Computed values

intermetallic VPd3, (111) film, thickness t ≈ 11 Å / DFT-r2SCAN / N(E) within ~0.2 eV of EF 0.839 states/eV per atom / spin polarization ratio near the Fermi energy 54.24 % / maximum atom-resolved spin moment 2.110 μ_B
RhSn2 (space group I4/mcm), Nb substituting for Rh, 1 in 8 / PET-MAD-S 1.6 (machine-learned potential) / energy of substitution 1.34 eV